Simulation summary

With LAK, we obtain for Ni<sub>2</sub>In<sub>3</sub> in P-3m1 (remark: not checked against measurements) a Sharvin conductance per unit area through the (0001) plane of 0.406 ×10¹⁵ S/m², a Sharvin conductance per unit area through the (10-10) plane of 0.528 ×10¹⁵ S/m², a Sharvin conductance per unit area through the (11-20) plane of 0.517 ×10¹⁵ S/m², a Sharvin conductance per unit area through the (10-11) plane of 0.499 ×10¹⁵ S/m² and an orientation-averaged ballistic conductance per unit area of 0.489 ×10¹⁵ S/m². Calculations on N<sub>2</sub> adsorbed on Rh(111) already carrying 7.9 NH adsorbates per square nanometre (1.01 nm² cell) with RPBE//rev-vdW-DF2 (remark: the same calculation in rev-vdW-DF2 missed its lab check on clean surfaces) yield an adsorption energy E<sub>ads</sub> (negative = bound) of 0.41 eV and a ΔE<sub>ads</sub> relative to the clean surface (positive = weaker adsorption) of 0.62 eV.